formula  space group  functional  average distance d_avg from Pb to the 9 nearest atoms [angstrom]  average distance d_avg from Ba to the 9 nearest atoms [angstrom]
Pb3BaS4O12  Pm, #6  DFT-PBEsol  2.763  2.811